Computed values

At the HSE06 level, a Sn$_{Hf}$-F$_{O}$ pair in monoclinic hafnium oxide (charge 0, spin 1/2, on the O site with 3 Hf at a mean 2.08 Å, about C1 symmetry) (remark: this charge is never the stable one) shows a total fluorine spin population of 0.06 electrons, a total hafnium spin population of 0.06 electrons, a total oxygen spin population of 0.46 electrons and a total tin spin population of 0.42 electrons.
At the HSE06-D3(BJ)//r2SCAN+rVV10 level, the reaction O-Al(NMe2)2* + NH3 → O-Al(NH2)(NMe2)* + HNMe2 (co-reactant's ligand exchange; following O-H* + Al(NMe2)3 → O-Al(NMe2)2* + HNMe2; the grafted Al is bonded to one O and one OH of the surface) on α-cristobalite SiO2(101) with 4.9 single silanols per nm² (1.63 nm² cell) (remark: r2SCAN+rVV10 missed its lab check on barriers; a higher saddle may lie on the way; the saddle covers only a later part of the step; the saddle covers only part of the step) shows a backward activation energy from the adsorbed product complex of 0.18 eV.